Relaxed structures from a DFT study of randomly placed Zn atoms on Al sites in CuAl2 (I4/mcm); 11.9 per 100 lattice sites, or 18% of the Al sites

They can include metastable forms, forms that only their symmetry keeps from distorting, and reference structures, such as a clean host or a free molecule. Many lattices were held, and may come from another functional. Learned potentials proposed many of the starting structures, and made any amorphous part.

A periodic cell (115 Al, 70 Cu and 25 Zn atoms), relaxed in PBEsol with the lattice free:
210
Lattice="-12.0608 -5.8945 4.6585 -6.0727 11.9144 -4.6055 -3.0184 -9.1235 -12.0058" pbc="T T T"
Cu -9.084 2.795 -15.418
Zn -8.09 -1.115 -14.309
Al -10.004 0.744 -14.256
Cu -9.072 -3.148 -13.133
Cu -12.109 -0.14 -13.094
Cu -9.067 2.777 -13.051
Zn -4.022 -7.095 -11.983
Al -8.112 -5.175 -11.956
Zn -17.143 -4.063 -11.971
Al -11.122 -4.096 -11.986
Al -5.103 -4.063 -11.954
Zn -14.137 -5.145 -11.943
Al -19.087 -2.196 -11.917
Al -13.038 -2.185 -11.916
Al -7.026 -2.167 -11.941
Zn -16.128 -1.074 -11.943
Al -10.068 -1.116 -11.919
Al -14.188 0.793 -11.879
Al -8.125 0.771 -11.871
Al -11.144 1.918 -11.91
Zn -7.062 3.815 -11.831
Cu -9.096 -9.099 -10.825
Cu -18.08 -6.099 -10.802
Cu -12.062 -6.119 -10.793
Cu -6.049 -6.079 -10.782
Cu -15.095 -3.069 -10.753
Cu -9.07 -3.124 -10.755
Cu -12.106 -0.105 -10.714
Cu -6.046 -0.116 -10.708
Cu -9.099 2.831 -10.674
Zn -13.048 -10.025 -9.665
Al -6.977 -9.998 -9.69
Al -10.027 -11.138 -9.624
Al -11.131 -8.172 -9.598
Al -17.173 -8.114 -9.612
Zn -5.065 -8.133 -9.605
Al -14.143 -7.001 -9.627
Al -8.093 -7.05 -9.645
Al -10.023 -5.156 -9.587
Al -3.992 -5.173 -9.558
Al -16.052 -5.097 -9.608
Al -19.078 -4.035 -9.626
Al -13.042 -4.035 -9.587
Al -7.005 -4.035 -9.588
Al -17.164 -2.115 -9.558
Al -14.165 -1.023 -9.553
Zn -11.14 -2.15 -9.518
Al -5.08 -2.15 -9.534
Al -20.217 -1.056 -9.531
Al -8.122 -1.072 -9.546
Al -10.053 0.812 -9.491
Al -16.113 0.864 -9.526
Al -7.031 1.933 -9.504
Al -13.052 1.974 -9.524
Al -11.112 3.855 -9.473
Al -8.112 4.912 -9.478
Cu -12.117 -12.071 -8.489
Cu -9.029 -9.076 -8.454
Cu -15.1 -9.035 -8.453
Cu -12.076 -6.084 -8.42
Cu -6.065 -6.064 -8.408
Cu -18.099 -6.027 -8.426
Cu -9.051 -3.116 -8.38
Cu -15.106 -3.047 -8.38
Cu -18.148 -0.05 -8.341
Cu -12.139 -0.052 -8.335
Cu -6.083 -0.111 -8.329
Cu -15.111 2.912 -8.299
Cu -9.065 2.883 -8.292
Cu -6.055 5.867 -8.248
Al -14.172 -11.11 -7.288
Zn -11.12 -10.013 -7.31
Al -10.014 -7.017 -7.259
Zn -3.981 -7.044 -7.268
Al -16.031 -6.947 -7.261
Al -13.011 -8.13 -7.25
Al -6.989 -8.1 -7.241
Al -2.073 -5.152 -7.166
Zn -14.123 -5.082 -7.2
Al -8.101 -5.125 -7.193
Al -17.188 -3.953 -7.228
Al -11.137 -4 -7.218
Al -5.08 -4.022 -7.201
Al -7.016 -2.145 -7.161
Zn -10.078 -1.054 -7.196
Al -16.082 -0.99 -7.183
Al -4.001 -1.023 -7.173
Al -13.052 -2.1 -7.137
Al -8.153 0.813 -7.106
Al -14.149 0.885 -7.105
Al -17.182 2 -7.124
Al -11.137 1.99 -7.131
Zn -5.097 1.964 -7.122
Al -6.993 3.837 -7.068
Al -13.055 3.885 -7.079
Al -10.044 4.949 -7.082
Al -8.115 6.841 -7.051
Al -7.018 9.827 -6.997
Cu -12.116 -12.026 -6.112
Cu -15.096 -9.015 -6.082
Cu -9.052 -9.031 -6.074
Cu -12.047 -6.063 -6.046
Cu -6.031 -6.044 -6.03
Cu -9.071 -3.063 -6.002
Cu -3.041 -3.056 -5.988
Cu -15.148 -3.021 -6.007
Cu -6.057 -0.077 -5.951
Cu -18.103 -0.039 -5.963
Cu -12.082 -0.013 -5.956
Cu -15.121 2.949 -5.915
Cu -9.054 2.915 -5.917
Cu -6.06 5.92 -5.87
Cu -12.095 5.958 -5.876
Cu -9.061 8.907 -5.837
Al -13.037 -9.959 -4.927
Al -11.105 -8.074 -4.852
Al -8.093 -6.963 -4.862
Al -14.13 -6.941 -4.89
Zn -13.062 -3.972 -4.877
Al -16.066 -5.052 -4.816
Al -10.024 -5.075 -4.827
Al -3.962 -5.099 -4.817
Al -7.011 -3.99 -4.832
Al -17.16 -2.082 -4.776
Zn -11.134 -2.069 -4.793
Al -5.083 -2.099 -4.767
Zn -14.104 -0.997 -4.793
Al -8.107 -1 -4.791
Al -2.07 -1.003 -4.779
Al -3.995 0.903 -4.751
Zn -19.099 2.016 -4.761
Al -13.024 2.055 -4.756
Al -16.03 0.88 -4.746
Al -10.018 0.9 -4.74
Al -6.99 2.013 -4.736
Al -17.187 3.886 -4.705
Zn -11.116 3.93 -4.699
Zn -5.089 3.881 -4.684
Al -14.152 5.014 -4.713
Al -8.112 4.98 -4.696
Al -10.031 6.884 -4.658
Al -6.987 7.999 -4.673
Cu -15.073 -8.996 -3.703
Cu -12.078 -5.999 -3.668
Cu -6.03 -6.011 -3.65
Cu -15.095 -3.002 -3.626
Cu -9.048 -3.022 -3.623
Cu -3.018 -3.026 -3.606
Cu -12.078 0.021 -3.577
Cu -6.034 -0.03 -3.572
Cu -3.014 2.935 -3.528
Cu -15.1 2.973 -3.542
Cu -9.072 2.951 -3.541
Cu -12.117 5.999 -3.494
Cu -6.082 5.962 -3.498
Cu -9.041 8.946 -3.461
Al -13.036 -8.032 -2.487
Al -10.011 -6.933 -2.497
Al -14.124 -5.029 -2.469
Al -11.122 -3.93 -2.474
Al -8.089 -5.049 -2.436
Al -5.061 -3.947 -2.445
Al -6.991 -2.058 -2.4
Al -13.032 -2.034 -2.443
Al -16.06 -0.958 -2.407
Al -3.984 -0.968 -2.387
Al -10.015 -0.941 -2.436
Al -14.134 0.94 -2.366
Zn -8.095 0.935 -2.362
Al -17.161 2.041 -2.387
Al -5.098 2.034 -2.358
Al -11.138 2.071 -2.376
Al -4.027 5.011 -2.355
Al -2.064 0.93 -2.315
Zn -7.019 3.903 -2.334
Al -13.059 3.963 -2.315
Al -16.079 5.021 -2.324
Al -10.06 5.005 -2.338
Al -14.154 6.916 -2.259
Al -8.121 6.894 -2.289
Al -11.131 8.039 -2.304
Cu -12.058 -5.977 -1.282
Cu -15.065 -2.976 -1.25
Cu -9.065 -2.978 -1.24
Cu -12.065 0.012 -1.2
Cu -6.036 -0.015 -1.193
Cu -15.104 2.98 -1.168
Cu -9.094 2.983 -1.164
Cu -3.055 3.01 -1.153
Cu -12.067 6.012 -1.123
Al -10.007 -5.021 -0.061
Al -13.024 -3.91 -0.083
Al -6.969 -3.877 -0.073
Al -11.097 -2.003 0.004
Zn -5.039 -2.018 -0.004
Al -14.142 -0.916 -0.044
Al -8.103 -0.928 -0.033
Al -2.06 -0.912 -0.016
Al -16.075 0.98 0.021
Al -10.026 0.963 0.021
Zn -3.988 0.961 0.035
Al -7.019 2.048 -0.031
Al -13.025 2.104 -0.005
Zn -17.132 3.964 0.055
Cu -12.075 -5.947 1.101
Cu -9.031 -2.977 1.141
Cu -12.106 0.065 1.177
Al -11.119 -3.881 2.306
Al -13.041 -1.98 2.364
Cu -12.053 -5.921 3.477

A periodic cell (115 Al, 70 Cu and 25 Zn atoms), relaxed in PBEsol with the lattice free:
210
Lattice="-2.8833 -2.8799 -11.7249 -3.0632 -15.1112 2.5746 -15.1426 2.9762 2.5044" pbc="T T T"
Cu -5.943 -5.901 -10.473
Cu -8.918 -2.911 -10.472
Cu -2.913 -2.913 -10.546
Al -4.995 -1.962 -9.387
Zn -11.051 -7.989 -9.258
Al -4.993 -7.982 -9.3
Al -8.017 -6.891 -9.261
Al -9.94 -4.959 -9.294
Al -3.885 -4.968 -9.325
Al -6.905 -3.859 -9.269
Zn -11.017 -1.951 -9.297
Al -7.995 -12.914 -9.181
Al -9.912 -11.01 -9.192
Al -6.885 -9.891 -9.192
Al -12.919 -3.813 -9.211
Al -14.023 -0.858 -9.242
Al -6.858 -15.898 -9.129
Cu -2.934 -2.908 -8.187
Cu -12.015 -5.92 -8.053
Cu -5.96 -5.947 -8.106
Cu -8.986 -2.946 -8.116
Cu -8.966 -14.976 -7.966
Cu -11.96 -11.977 -7.972
Cu -5.955 -11.984 -8.04
Cu -8.968 -8.963 -8.043
Cu -15.012 -8.925 -7.964
Cu -18.055 -5.96 -7.961
Cu -15.043 -2.929 -8.047
Al -8.07 -5.027 -6.951
Al -5.024 -3.877 -6.97
Zn -6.929 -1.993 -6.962
Al -8.053 -11.07 -6.876
Zn -5.009 -9.924 -6.859
Al -6.903 -8.036 -6.876
Al -9.98 -6.935 -6.885
Al -3.923 -6.901 -6.884
Al -14.118 -5.023 -6.889
Al -11.073 -3.865 -6.911
Zn -12.949 -1.975 -6.911
Al -15.994 -0.89 -6.856
Zn -9.924 -0.87 -6.94
Al -12.956 -14.058 -6.777
Al -6.914 -14.069 -6.826
Al -9.979 -12.987 -6.767
Zn -14.075 -11.052 -6.827
Zn -20.094 -11.036 -6.765
Zn -17.128 -9.884 -6.753
Al -11.046 -9.935 -6.831
Al -12.961 -8.013 -6.839
Al -17.119 -3.898 -6.828
Al -11.055 -15.979 -6.738
Zn -19.003 -14.084 -6.669
Al -15.965 -12.925 -6.715
Al -19.022 -8.018 -6.713
Zn -16.012 -6.919 -6.73
Cu -9.005 -2.987 -5.756
Cu -2.947 -2.96 -5.825
Cu -12.022 0.106 -5.767
Cu -6.013 -12.025 -5.683
Cu -8.99 -9.01 -5.681
Cu -12.046 -5.951 -5.692
Cu -6.015 -5.94 -5.749
Cu -15.054 -2.975 -5.686
Cu -8.986 -15.041 -5.608
Cu -12.029 -12.005 -5.613
Cu -15.014 -9.002 -5.613
Cu -18.111 -5.929 -5.602
Cu -15.041 -14.987 -5.547
Cu -18.064 -12.002 -5.547
Al -5.035 -2.021 -4.655
Zn -3.92 -11.064 -4.573
Zn -5.043 -8.066 -4.615
Al -3.961 -5.013 -4.579
Al -6.956 -3.91 -4.55
Al -11.076 -1.989 -4.627
Al -14.067 -0.929 -4.55
Al -8.029 -0.912 -4.641
Al -5.037 -14.077 -4.528
Al -8.088 -12.983 -4.462
Al -9.994 -11.078 -4.457
Al -6.92 -9.952 -4.496
Zn -17.156 -8.063 -4.475
Al -11.092 -8.051 -4.528
Al -14.12 -6.953 -4.477
Al -8.082 -6.938 -4.541
Al -16.028 -5.047 -4.48
Al -9.991 -5.032 -4.532
Al -12.993 -3.898 -4.488
Al -17.139 -2.03 -4.513
Al -15.999 0.992 -4.543
Al -6.953 -15.981 -4.416
Al -17.146 -14.091 -4.397
Zn -11.091 -14.108 -4.427
Al -20.126 -12.994 -4.361
Al -14.094 -12.958 -4.41
Al -16.03 -11.038 -4.438
Al -13.001 -9.97 -4.449
Al -19.042 -9.943 -4.381
Cu -2.966 -2.955 -3.469
Cu -2.978 -9.009 -3.4
Cu -6.041 -6.014 -3.391
Cu -9.045 -2.967 -3.395
Cu -12.011 0.044 -3.409
Cu -6.023 -12.056 -3.323
Cu -12.064 -12.033 -3.251
Cu -15.079 -9.02 -3.258
Cu -9.047 -9.015 -3.316
Cu -18.07 -5.996 -3.254
Cu -12.062 -6.006 -3.321
Cu -15.091 -2.986 -3.322
Cu -9.019 -15.051 -3.247
Cu -18.09 -12.034 -3.193
Al -2.062 -5.065 -2.305
Zn -5.082 -3.935 -2.255
Al -3.939 -0.921 -2.265
Al -5.04 -10.005 -2.221
Al -6.972 -8.101 -2.186
Al -3.985 -6.976 -2.238
Al -14.169 -5.09 -2.161
Al -8.112 -5.061 -2.215
Al -11.123 -3.943 -2.159
Zn -13.003 -2.046 -2.182
Al -6.979 -2.035 -2.224
Al -9.952 -0.901 -2.21
Al -14.115 0.966 -2.235
Al -5.056 -16.011 -2.108
Al -6.986 -14.113 -2.097
Al -3.943 -12.966 -2.132
Al -14.138 -11.091 -2.09
Al -8.132 -11.137 -2.149
Al -17.179 -9.958 -2.051
Al -11.123 -9.992 -2.101
Al -13.039 -8.08 -2.098
Al -16.078 -7.001 -2.085
Al -10.022 -6.961 -2.114
Al -17.173 -3.957 -2.105
Al -16.03 -0.939 -2.132
Al -12.984 -14.116 -2.043
Al -16.053 -12.993 -1.998
Zn -10.023 -13.024 -2.033
Cu -2.991 -3.005 -1.113
Cu -12.051 0.037 -1.053
Cu -6.018 0.011 -1.103
Cu -6.048 -12.044 -0.961
Cu -9.061 -9.059 -0.96
Cu -3.021 -9.04 -1.035
Cu -6.068 -6.034 -1.037
Cu -15.11 -3.044 -0.962
Cu -9.056 -3.008 -1.043
Cu -9.031 -15.111 -0.885
Cu -12.107 -12.027 -0.886
Cu -15.108 -9.057 -0.886
Cu -12.121 -6.025 -0.95
Cu -18.138 -12.047 -0.83
Al -5.105 -2.077 0.047
Al -2.089 -0.94 0.033
Al -5.106 -8.11 0.126
Al -2.084 -6.988 0.107
Al -4.002 -5.072 0.08
Al -0.961 -3.969 0.087
Al -11.147 -2.068 0.107
Al -14.129 -0.983 0.139
Zn -8.116 -0.925 0.099
Al -9.985 0.938 0.118
Zn -11.123 -14.137 0.245
Al -5.097 -14.125 0.208
Al -3.965 -11.104 0.191
Al -11.154 -8.101 0.224
Al -8.137 -6.97 0.186
Zn -10.031 -5.095 0.193
Al -13.062 -3.987 0.243
Al -7.033 -3.981 0.174
Al -16.045 0.932 0.183
Al -14.149 -13.015 0.32
Al -8.119 -13.038 0.286
Al -16.087 -11.112 0.332
Al -10.031 -11.129 0.291
Al -13.048 -10.01 0.324
Al -7.025 -10.02 0.257
Al -17.169 -8.092 0.309
Al -14.186 -7.008 0.279
Al -16.085 -5.105 0.262
Cu -3.064 -9.024 1.326
Cu -6.046 -6.07 1.321
Cu -9.121 -2.993 1.314
Cu -12.092 -0.025 1.314
Cu -6.028 -12.084 1.401
Cu -9.099 -9.027 1.397
Cu -12.132 -6.077 1.414
Cu -15.148 -3.04 1.402
Cu -18.144 -12.089 1.541
Cu -12.105 -12.102 1.475
Cu -15.125 -9.081 1.484
Al -11.169 -4.003 2.505
Al -13.092 -2.099 2.536
Al -14.196 0.91 2.486
Zn -7.031 -14.143 2.62
Al -14.188 -11.169 2.648
Zn -8.171 -11.17 2.55
Zn -11.159 -10.025 2.625
Al -10.052 -7.002 2.613
Al -14.21 -5.142 2.62
Al -16.114 -13.053 2.745
Al -10.07 -13.081 2.665
Al -17.188 -10.037 2.729
Al -13.07 -8.132 2.669
Zn -16.091 -7.03 2.704
Cu -12.152 -12.108 3.827
Cu -15.113 -9.134 3.832
Cu -18.209 -12.113 3.907

A periodic cell (115 Al, 70 Cu and 25 Zn atoms), relaxed in PBEsol with the lattice free:
210
Lattice="12.0022 -6.0076 -0.0275 -3.0185 -8.9924 11.9007 -2.9909 -9.0478 -11.9348" pbc="T T T"
Cu -2.982 -9.063 -10.744
Al 6.971 -14.084 -9.606
Al 3.96 -13 -9.575
Al 2.047 -11.078 -9.544
Al -0.942 -10 -9.539
Cu 3.011 -15.062 -8.379
Cu 8.983 -15.045 -8.387
Cu 0.004 -12.073 -8.37
Cu 6.012 -12.06 -8.377
Cu 2.991 -9.007 -8.368
Al 6.945 -15.997 -7.19
Al -0.948 -14.1 -7.172
Al 5.048 -14.087 -7.17
Al 2.053 -12.992 -7.182
Al 8.041 -13.009 -7.169
Zn -2.017 -11.061 -7.176
Al 3.955 -11.064 -7.202
Zn 0.943 -10.002 -7.178
Al 6.947 -10.001 -7.173
Zn -0.969 -8.071 -7.16
Cu 6.001 -18.041 -6.003
Cu 8.978 -15.068 -6.001
Cu 2.995 -15.035 -5.99
Cu -0.002 -12.063 -5.981
Cu 5.973 -12.032 -5.991
Cu 3.003 -9.016 -5.984
Cu 0.017 -6.004 -5.977
Al 6.962 -20.092 -4.834
Al 2.04 -17.066 -4.778
Al 8.032 -17.083 -4.792
Al -0.944 -16.006 -4.793
Zn 5.078 -15.973 -4.8
Al 0.958 -14.092 -4.784
Zn 7.005 -14.031 -4.784
Al -2.063 -12.992 -4.798
Al 3.933 -12.97 -4.799
Al 2.017 -11.056 -4.784
Zn 8.027 -11.076 -4.799
Al -0.96 -10.003 -4.803
Al 5.036 -9.979 -4.793
Al 0.944 -8.074 -4.793
Al 6.965 -8.065 -4.773
Zn -2.03 -7.01 -4.797
Al 3.973 -6.975 -4.769
Al -0.955 -3.975 -4.784
Cu 5.99 -18.063 -3.62
Cu -2.998 -15.047 -3.599
Cu 3.021 -15.01 -3.605
Cu -0.022 -12.061 -3.596
Cu 5.974 -12.019 -3.604
Cu -2.979 -9.042 -3.59
Cu 2.996 -9.015 -3.601
Cu 9.023 -9.031 -3.612
Cu 0.014 -6.023 -3.594
Al 5.039 -20.1 -2.425
Al 2.034 -18.988 -2.431
Al -2.034 -17.092 -2.403
Al 3.953 -17.062 -2.436
Al -5.064 -16.009 -2.422
Zn 0.972 -16.003 -2.407
Zn 6.955 -15.993 -2.434
Al -0.942 -14.128 -2.395
Al 5.085 -14.091 -2.425
Al -3.976 -12.987 -2.405
Al 2.043 -12.979 -2.41
Al 8.051 -12.986 -2.441
Al -2.054 -11.078 -2.4
Al 3.942 -11.056 -2.409
Al 9.959 -11.081 -2.427
Zn 0.954 -10.002 -2.406
Al 6.947 -9.958 -2.426
Al -0.926 -8.09 -2.415
Al 11.047 -8.077 -2.418
Zn 5.05 -8.037 -2.404
Zn 8.052 -6.979 -2.417
Al 2.09 -6.945 -2.407
Zn 3.996 -5.031 -2.404
Al 0.956 -3.973 -2.405
Cu 2.981 -21.012 -1.244
Cu -0.003 -18.068 -1.233
Cu 5.967 -18.053 -1.234
Cu -3.038 -15.033 -1.221
Cu 3.027 -15.006 -1.225
Cu -0.023 -12.065 -1.214
Cu 6.006 -12.019 -1.225
Cu -2.985 -9.012 -1.208
Cu 3.002 -9.011 -1.22
Cu 9.007 -9.041 -1.223
Cu 0.007 -6.028 -1.212
Cu 6.021 -6.007 -1.214
Cu 2.983 -3.006 -1.206
Zn 5.023 -22.008 -0.062
Al -2.049 -19.007 -0.056
Al 8.015 -17.067 -0.064
Zn -0.973 -16.006 -0.051
Al 0.933 -20.082 -0.029
Al 6.902 -20.106 -0.045
Al 3.888 -18.955 -0.046
Al -3.962 -17.087 -0.031
Zn 2.003 -17.049 -0.036
Al 5.044 -15.978 -0.037
Al 0.933 -14.121 -0.034
Al 6.958 -14.071 -0.038
Al -2.085 -12.978 -0.035
Al 3.94 -12.958 -0.034
Al 2.027 -11.056 -0.043
Al 8.038 -11.058 -0.008
Al -0.953 -9.983 -0.025
Al 5.055 -9.971 -0.027
Al 0.958 -8.075 -0.027
Al 6.965 -8.06 -0.041
Al -2.057 -6.964 -0.012
Al 3.969 -6.967 -0.042
Al 9.951 -6.963 -0.04
Al 2.057 -5.061 -0.02
Al 8.049 -5.031 -0.033
Al -0.95 -3.969 -0.008
Al 5.046 -3.966 -0.036
Al 0.957 -2.058 -0.005
Cu 2.983 -21.029 1.137
Cu 5.969 -18.03 1.147
Cu -0.039 -18.047 1.151
Cu -3.037 -15.015 1.159
Cu 3.005 -15.011 1.158
Cu 8.991 -15.031 1.15
Cu -0.016 -12.033 1.16
Cu 5.986 -12.038 1.163
Cu 3.014 -9.02 1.164
Cu 9.019 -8.998 1.162
Cu 0 -6.016 1.174
Cu 6.007 -6.019 1.167
Cu 3.003 -3.011 1.182
Al 5.031 -20.096 2.334
Zn 2.023 -18.981 2.337
Al -2.068 -17.063 2.336
Al 3.907 -17.092 2.337
Al 0.935 -15.99 2.316
Al -0.968 -14.075 2.348
Al 2.041 -12.979 2.35
Zn 6.956 -9.973 2.342
Al -5.054 -16.003 2.362
Al 6.952 -15.989 2.361
Al 5.045 -14.069 2.37
Al -3.979 -12.964 2.356
Al 8.04 -12.969 2.363
Al -2.062 -11.067 2.37
Al 3.959 -11.072 2.377
Al 9.957 -11.047 2.366
Al 0.952 -9.972 2.35
Al -0.951 -8.061 2.364
Al 5.072 -8.087 2.362
Al 11.058 -8.057 2.369
Al 2.054 -6.968 2.356
Al 8.058 -6.953 2.359
Al 3.958 -5.061 2.366
Al 0.949 -3.965 2.377
Cu 5.96 -18.038 3.529
Cu -3.01 -15.006 3.542
Cu 2.984 -15.041 3.536
Cu 0 -12.02 3.545
Cu 6.006 -12.017 3.544
Cu 2.992 -9.009 3.549
Cu 8.995 -8.982 3.547
Cu -2.983 -9.003 3.558
Cu 0.013 -6.019 3.56
Al 6.932 -20.083 4.721
Al 2.031 -17.073 4.724
Zn 8.023 -17.044 4.717
Al -0.974 -15.967 4.73
Al 5.059 -15.954 4.72
Al 0.95 -14.072 4.734
Zn 6.977 -14.042 4.742
Zn 3.971 -12.977 4.731
Al -2.085 -12.936 4.737
Al 2.068 -11.071 4.746
Al 8.041 -11.038 4.716
Al -0.949 -9.965 4.745
Zn 5.049 -9.962 4.723
Al 0.951 -8.06 4.749
Al -2.045 -6.952 4.748
Al 3.949 -6.965 4.743
Al 6.943 -8.054 4.769
Zn -0.971 -3.965 4.762
Cu 5.975 -18.021 5.909
Cu 2.993 -15.028 5.921
Cu -0.001 -12.018 5.928
Cu 6.012 -11.987 5.923
Cu -2.978 -9.001 5.941
Cu 2.991 -9 5.937
Cu 0.005 -6.011 5.949
Al 6.943 -15.969 7.075
Al -0.956 -14.058 7.119
Al 5.042 -14.041 7.103
Al 2.048 -12.959 7.127
Al 8.038 -12.96 7.096
Al -2.064 -11.06 7.115
Al 3.956 -11.048 7.1
Al 0.953 -9.967 7.136
Al 6.936 -9.939 7.116
Al -0.953 -8.055 7.143
Cu 3.004 -15 8.298
Cu 8.969 -15.013 8.294
Cu -0.032 -12.003 8.31
Cu 6 -11.99 8.304
Cu 2.995 -9.004 8.321
Al 6.919 -14.044 9.508
Zn 3.953 -12.969 9.488
Zn 2.018 -11.051 9.498
Al -0.966 -9.951 9.503
Cu -3.016 -9.013 10.705
